Computed values

r2SCAN+rVV10 gives the etch step (*Si)2(*SiH)Si• + PF5(g) → (*Si)2(*SiH)SiF + PF4(g) (the dangling bond taking F from PF5) on hydrogen-passivated Si(100)-2×1 surface with one hydrogen atom on each dimer atom (1.18 nm² cell) (remark: other bonds change too) a Si-F distance at the transition state (a bond that the reaction forms) of 2.01 Å, a F-P distance at the transition state (a bond that the reaction breaks) of 1.90 Å and a lower bound on the transition state's imaginary frequency of 224 cm-1.
RPBE//rev-vdW-DF2 predicts that the reaction Rh(CH2CHCHCH2)(Cp)* → Rh(CH2CHCCH2)(Cp)* + H* on Rh(111) precovered with 10.2 O per nm² (1.57 nm² cell) (remark: an adsorbate's ring lies on the surface, and has nearly left its metal; the reactant is unbound in this method, so this means little) has an activation barrier from the adsorbed reactant of 0.02 eV.
r²SCAN predicts that a Zn atom (neighbours O at 1.96, 1.99 and 2.04 Å; nearest metal Zn at 2.79 Å; 5.29 Å from the defect) with the most spin in its sphere at an O vacancy holding one H (charge 0; as H on metal; the missing O was bonded to 4 Zn; nearest metals Zn at 1.9 Å, Zn at 2.1 Å, Zn at 2.1 Å, Zn at 2.7 Å and Zn at 3.3 Å) in non-crystalline In-Zn oxide of metal composition In:Zn = 1:3 (remark: not checked against measurements; a learned potential made the glass; the structure isn't a minimum in HSE06; it may ionize in a larger cell; the isotropic part lacks core polarization; this form is never the stable one in HSE06) has an isotropic ⁶⁷Zn hyperfine coupling of 409 MHz, a principal ⁶⁷Zn hyperfine value (smallest in size) of 399 MHz, a principal ⁶⁷Zn hyperfine value (middle in size) of 399 MHz and a principal ⁶⁷Zn hyperfine value (largest in size) of 429 MHz.
r²SCAN gives P on Ga's site in zinc-blende GaP (F-43m) (net spin 1 μB at charge +1 and 0 μB at charge 0) (remark: from an extrapolated curve; such values missed their lab check) a relaxation energy (charge +1, from the geometry of charge 0) of 1.30 eV.
HSE06 on r2SCAN geometries gives an O atom (bonded to 2 Ga and 2 Zn; to 2 Ga and 1 Zn without the defect; 3.06 Å from the defect) at interstitial H (charge +1; as a hydroxyl; nearest metals Ga at 2.4 Å, Zn at 2.7 Å, Ga at 2.8 Å, Zn at 2.8 Å and Ga at 3.4 Å) in amorphous Ga-Zn oxide (Ga:Zn = 1:1) (remark: such values missed their lab check; a learned potential made the glass) a quadrupole coupling C_Q of ¹⁷O of 2.34 MHz.
PBEsol on HSE06 geometries gives Hf on Al's site next to Zr on Al's site in α-Al2O3 (R-3c) (charge +1, spin 1/2, about C3 symmetry, nucleus: Al with 6 O at 1.81 to 1.99 Å, 2.93 Å from the atom with the most spin, mean of 3 alike) (remark: the isotropic part lacks core polarization) an isotropic ²⁷Al hyperfine coupling a of 4.84 MHz and an axial ²⁷Al hyperfine coupling b (A∥ = a + 2b) of 0.41 MHz.
B3LYP-D4/C-PCM predicts that the first transition state in the aqueous cleavage of the B-O bond of B(OH)2-OSi(OH)3 (a cluster model of borosilicate glass) by HF2⁻ (4 further explicit waters, etchant at 1 mol/L, associative path; at this point: B-F forms and H transfer) has a B-O distance (bond to the leaving group) of 1.404 Å, a magnitude of the imaginary frequency of 262 cm-1, a B-F distance (forming bond) of 1.926 Å and an angle between the forming bond and the bond to the leaving group of 100 degrees.
ωB97X-D3(BJ) predicts that the gas-phase ligand exchange via proton transfer RuF5 + (CH3)2NNH2 → Ru(CH3N(CH3)NH)F4 + HF has a H-F distance (new bond in the second product) of 0.93 Å and a H-F Mayer bond order (new bond in the second product) of 0.97.
ωB97M-V/SMD//B3LYP-D4 predicts that the first transition state in the aqueous cleavage of the B-N bond of B(NH2)(OH)-NHB(NH2)2 (a cluster model of boron nitride) by water (3 further explicit waters, in pure water, associative path; at this point: B-O forms) has a B-N Wiberg bond order (bond to the leaving group) of 0.95, an intrinsic atomic orbital charge on the central B of 0.81 e, an intrinsic atomic orbital charge on the leaving N of -0.85 e and a B-O Wiberg bond order (forming bond) of 0.32.
r2SCAN+rVV10 gives ZrCl4 adsorption on AlN(0001) covered by OH on 0.75 and H2O on 0.25 of the top Al atoms (coverage 1.00 per nm², intact) (remark: partly dissociated, with a bond stretched by over 18%; the slab has an unscreened polarization field; the surface is metastable, as it has a lower form; a bond of the surface opens) a net Bader charge on the adsorbate of -0.09 e and a vacuum level shift on adsorption of 1.82 eV.
HSE predicts that a lanthanum–silicon defect pair (La_Hf–Si_Hf) in hafnon (hafnium silicate) (charge -2, spin 1/2, about C1 symmetry, nucleus: O with 1 Si at 1.63 Å and 1 Hf at 2.09 Å, 2.2 Å from the atom with the most spin) has a principal ¹⁷O hyperfine value (smallest in size) of -35.1 MHz, a principal ¹⁷O hyperfine value (middle in size) of -35.2 MHz, a principal ¹⁷O hyperfine value (largest in size) of -60.1 MHz and a core-polarization part of the isotropic ¹⁷O hyperfine coupling of 6.04 MHz.
PBEsol on rescaled r2SCAN geometries gives a freestanding (110) thin film (t = 1.19 nm) of ZrSi2 (zirconium disilicide) (Cmcm) (20 atomic layers, both faces Si-terminated and cut 0.37 Å above the next Si layer, 300 K, current along [001]) (remark: not checked against measurements) a ballistic conductance per width (Fermi level shifted by -0.2 eV) of 4.37 G₀/nm, a ballistic conductance per width (Fermi level shifted by -0.1 eV) of 3.60 G₀/nm, a ballistic conductance per width (Fermi level shifted by +0.1 eV) of 4.39 G₀/nm and a ballistic conductance per width (Fermi level shifted by +0.2 eV) of 4.43 G₀/nm.
PBEsol on rescaled r2SCAN geometries gives brittle cleavage parallel to the (01-12) crystallographic plane of Sb (antimony) (R-3m) (A7 structure, cut between atomic planes 2.92 Å apart) (remark: not checked against measurements; may depend on the slab's thickness) a relaxed work of separation (both faces together, in the 1×1 cell) of 0.720 J/m².
r2SCAN+rVV10 gives the removal of one surface atom as ZrBr4(g) on initially bare monoclinic ZrO2(-111), after replacing 6.8 O per nm² by 2 Br each (1.33 nm² cell) (remark: not checked against measurements; a rebuilt layer, which a real surface needn't reach; an upper bound) a removal energy (at the easiest site found, with any ligands taken from the surface) of 0.72 eV.
rev-vdW-DF2//r2SCAN+rVV10 predicts that the etch step F2(g) → F (on 2 La and 1 O) + F (on 3 La), with the surface's La-O formed (F2 breaking its F-F bond) on h-La2O3(0001), bare (1.20 nm² cell) (remark: not checked against measurements) has a reaction energy (from the separated reactants to the product) of -2.86 eV.
r2SCAN+rVV10 on r2SCAN geometries predicts that (100) cleavage through a layer of substitutional W on Ti sites in TiN (titanium nitride) (Fm-3m) (2.79 W per nm² or 1 per 4 primitive cells of the plane, neutral cell, cut between atomic planes 2.12 Å apart, with Ti and N outermost on both sides) (remark: not checked against measurements) has a change in the rigid work of separation per W atom (from the pure crystal's) of 0.17 eV, a peak traction (in rigid separation, estimated at r2SCAN's peak opening) of 35.8 GPa and a relative change in the peak traction (from the pure crystal's, estimated at r2SCAN's peak opening) of 5.5 %.
LAK on r2SCAN geometries gives GaN (space group P63mc) doped with 2.7×10²¹ cm⁻³ Y (6.25% of the Ga sublattice) (periodic array of neutral dopants, at the undoped r2SCAN lattice, no spin-orbit coupling) (remark: not checked against measurements) a band velocity relative to the undoped band's (corrected for the array's band folding, conduction band, at the level that one electron per dopant would reach) of 0.97, a spectral weight kept by the unfolded band (conduction band, at the level that one electron per dopant would reach) of 89 %, a share of the band on Y (conduction band, at the level that one electron per dopant would reach) of 3.5 % and a share of the band on the replaced atom before doping (conduction band, at the level that one electron per dopant would reach) of 2.3 %.
HSE predicts that substitutional In on an Hf site near the amorphous HfO2/amorphous In2O3 interface (1.3 Å into the amorphous HfO2 from interface 1, at a site bonded to 6 O, Fermi level at the VBM of amorphous In2O3, against tetragonal In and hcp Hf) (remark: one site in one model; not converged with the cell's size; a hybrid's energy for a metal is a doubtful reference; not checked against measurements) has a formation energy (charge +1) of 5.72 eV, a formation energy (charge 0) of 7.79 eV and a formation energy (charge -1) of 8.92 eV.
RPBE//rev-vdW-DF2 predicts that the reaction Ti(N(CH3)2)2Cl2* → Ti(CH3NCH2)(N(CH3)2)Cl2* + H* on Si-terminated C54-TiSi2(111) precovered with 8.8 Cl per nm² (1.36 nm² cell) (remark: the surface itself rearranges; the layer rearranges into a lower form than its reference; the barrier may be too high, as the path starts above the reactants' lowest state; counts from the reactant's rearranged layer; the top may be too high, as its layer is in a higher form than the reactant's; the search may have missed a lower arrangement of the layer; may include a further rebuilding of the surface; the reactant is unbound in this method, so this means little) has an activation barrier from the adsorbed reactant of 2.26 eV.
LAK on r2SCAN geometries gives an O atom (bonded to 3 Ga; 2.49 Å from the defect) at interstitial H (charge -1; as H on metal; nearest metals Ga at 1.7 Å, In at 2.2 Å, Ga at 2.8 Å, Zn at 2.9 Å and In at 3.0 Å) in amorphous phase of In-Ga-Zn-O with 2:3:1 cation stoichiometry (remark: such values missed their lab check; a learned potential made the glass; usually not the lowest form at this charge; includes a lasting rearrangement of the glass) a quadrupole coupling C_Q of ¹⁷O of 4.82 MHz.
PBEsol on HSE06 geometries predicts that an aluminum–aluminum defect pair (Al_Ge–Al_Ge) in tetragonal germania (charge -1, spin 1/2, about Cs symmetry, nucleus: O with 2 Ge at 1.85 to 1.87 Å and 1 Al at 1.91 Å, 2.67 Å from the atom with the most spin, mean of 2 alike) has an isotropic ¹⁷O hyperfine coupling a of -2.80 MHz, an axial ¹⁷O hyperfine coupling b (A∥ = a + 2b) of -6.08 MHz, a quadrupole coupling eQVzz/h of ¹⁷O of 6.29 MHz and a net spin on the atom (in its Voronoi cell) of 0.037 electrons.
HSE06-D3(BJ)//r2SCAN+rVV10 predicts that the reaction Ni* + 2 F* + HCOOH(g) → Ni vacancy + NiF(HCOO)(g) + HF(g) at a top Ni atom (originally bonded to 5 F) on NiF2 (110) surface (1.20 nm² cell) (remark: r2SCAN+rVV10 missed its lab check on which materials etch) has an overall reaction energy per atom removed of 4.86 eV.
r2SCAN ΔSCF on r2SCAN+rVV10 geometries gives a Si atom (bonded to H, and to 3 W of the surface) of intact adsorbed SiH4 on bare W(110) (coverage 0.88 per nm²) (remark: its lab check passed, but had no case like this; partly dissociated, with a bond stretched by over 18%; at best metastable, as a reacted form is lower) a core-level Si 2p3/2 binding energy (from the Fermi level, calibrated to one measured line) of 100.18 eV.
G0W0@ωB97X-D3(BJ)//ωB97X-D3(BJ) predicts that gaseous EtCOOH (name: propionic acid) has a binding energy of occupied level 7 (counted from the highest, with levels of like energy grouped) of 16.7 eV, a binding energy of occupied level 8 (counted from the highest, with levels of like energy grouped) of 16.9 eV, a binding energy of occupied level 9 (counted from the highest, with levels of like energy grouped) of 17.2 eV and a binding energy of occupied level 10 (counted from the highest, with levels of like energy grouped) of 19.9 eV.
r2SCAN ΔSCF on r2SCAN+rVV10 geometries predicts that a surface Mo atom (bonded to O and 10 Mo, and to Cl of the adsorbate; 1.1 Å below the adsorbate-free surface's top heavy atom) beside intact adsorbed MoOCl4 on Mo(110), with half a layer of O in threefold hollows (2×1) (coverage 0.89 per nm²) (remark: its lab check passed, but had no case like this; partly dissociated, with a bond stretched by over 18%; at best metastable, as a reacted form is lower) has a core-level Mo 3d5/2 binding energy (from the Fermi level, calibrated to one measured line) of 228.21 eV, a core-level Mo 3d5/2 binding-energy shift (relative to the substrate's own line) of 0.31 eV, an initial-state part of the Mo 3d5/2 shift (relative to the substrate's own line) of 0.43 eV and a final-state (screening) part of the Mo 3d5/2 shift (relative to the substrate's own line) of -0.12 eV.
HSE06 (relaxed in HSE06) gives H interstitial in amorphous Sn-Zn-O (Sn:Zn = 1:1) (mean over samples) (remark: a learned potential made the glass; not checked against measurements; the RPA puts such levels lower in energy; some of its traps are shallow in r2SCAN, and may ionise in a larger cell) a transition level below conduction band (+1/-1, between each charge's most stable site) of -0.54 eV.
r²SCAN gives an In atom (bonded to 6 O; 3.39 Å from the defect) at interstitial H (charge -1; as H on metal; nearest metals In at 1.9 Å, In at 2.0 Å, In at 2.9 Å, In at 3.1 Å and In at 3.3 Å) in non-crystalline In-Zn oxide of metal composition In:Zn = 5:1 (remark: not checked against measurements; a learned potential made the glass; usually not the lowest form at this charge; includes a lasting rearrangement of the glass; without the cell's charged background, about 0.2 eV higher per unit of positive charge; with the core hole its sign may differ) an initial-state In 1s binding-energy shift (relative to its element's mean in the defect-free film) of -0.15 eV and an initial-state In 1s binding-energy shift (relative to the same atom without the defect) of 0.10 eV.
r²SCAN predicts that an O atom (bonded to 2 Ga and 1 Zn; 3.07 Å from the defect) at an O vacancy holding one H (charge +1; as H on metal; the missing O was bonded to 2 In and 2 Zn; nearest metals Zn at 2.0 Å, In at 2.3 Å, In at 2.3 Å, Zn at 3.0 Å and Zn at 3.1 Å) in amorphous phase of In-Ga-Zn-O with 2:1:3 cation stoichiometry (remark: such values missed their lab check; a learned potential made the glass) has a quadrupole coupling C_Q of ¹⁷O of 5.24 MHz and a field-gradient asymmetry η of 0.75.
r2SCAN on HSE06 geometries predicts that a scandium–fluorine defect pair (Sc_Si–F_i) in 4H-silicon carbide (4H polytype, charge -1, spin 1/2, on the quasi-cubic site of Si, about C1 symmetry, nucleus: Sc with 1 F at 2.11 Å and 4 C at 2.11 to 2.26 Å, part of the defect, 2.26 Å from the atom with the most spin) (remark: not checked against measurements; this charge is never the stable one) has a quadrupole coupling eQVzz/h of ⁴⁵Sc of 17.5 MHz.
r2SCAN+rVV10 predicts that the reaction O-H* + O-InCl2* → (O)2InCl* + HCl (later ligand exchange; following O-H* + InCl3 → O-InCl2* + HCl; the grafted In is bonded to one O and one OH of the surface) on OH-terminated amorphous SiO2 (4.1 OH nm⁻²) (1.45 nm² cell) (remark: one patch of a glass that a learned potential made; the saddle may be that of another motion; so low a frequency is only rough) has a lower bound on the transition state's imaginary frequency of 148 cm-1.
r2SCAN+rVV10 predicts that the etch step (*Ge)GeH3 → *GeH + GeH2(g) (GeH2 leaving; once the site has reacted with 2 H2) on H/Ge(111) at a coverage of one H on every top-layer Ge atom (1.25 nm² cell) (remark: may include the relief of strain in an etched pit) has a zero-point correction to the reaction energy (to the separated products) of -0.15 eV.
LAK on r2SCAN geometries predicts that InN (P63mc) with Se on 1.39% of the N sites (4.5×10²⁰ cm⁻³) (periodic array of neutral dopants, at the undoped r2SCAN lattice, no spin-orbit coupling) (remark: not checked against measurements) has a shift of the valence band edge on doping (aligned at the host's cores) of -0.020 eV, a spectral weight kept by the valence band edge of 99 %, a share of the valence band edge on Se of 0.4 %, a shift of the conduction band edge on doping (aligned at the host's cores) of -0.004 eV, a spectral weight kept by the conduction band edge of 99 % and a share of the conduction band edge on Se of 0.4 %.